Simulation summary

compound  system  functional  remark  stable charge across the gap of Si0.5Ge0.5 [e]
O vacancy near the interface of SiO2 on relaxed Si0.5Ge0.5(001)  3.1 Å into the amorphous SiO2 from interface 1, at a site bonded to 2 Si  HSE06  one site in one model; shallow levels aren't counted  0.00